ordered Hf0.25Ti0.75N (Cmmm) by DFT (PBE) -> enthalpy of formation -1.73 eV atom⁻¹